First-principles data

amorphous InGaZnO₄ cooled from the melt at 3 K/ps, O atom (bonded to 1 In, 1 Ga and 1 Zn; 3.14 Å from the defect) at an O vacancy (charge 0; the missing O was bonded to 3 In; nearest metals In at 1.9 Å, In at 2.0 Å, In at 2.1 Å, Zn at 2.9 Å and Ga at 3.4 Å)
functional: HSE06 on r2SCAN geometries
remark: such values missed their lab check; a learned potential made the glass
quadrupole coupling C_Q of ¹⁷O: 4.16 MHz